r²SCAN run on Hf2N6NbZr3 (P3m1, trigonal), substitutional tantalum impurity at the zirconium site (TaZr) (site 3 of 3), 16.7% Ta doping finished: density of electronic states g(E) within roughly 0.4 eV on either side of the Fermi level = 0.263 states/eV per atom